DFT results

crystal & system & theory & remark & quadrupole coupling C_Q of ⁶⁷Zn [MHz] & field-gradient asymmetry η \\
\hline
InGaZnO$_4$ (amorphous, quench rate = 3 K/ps) & Zn atom (bonded to 4 O; 3.04 Å from the defect) at interstitial H (charge -1; as H on metal; nearest metals In at 1.9 Å, In at 2.0 Å, Ga at 2.7 Å, Ga at 2.8 Å and Zn at 3.0 Å) & r2SCAN & such values missed their lab check; a learned potential made the glass; usually not the lowest form at this charge & -19.0 & 0.84 \\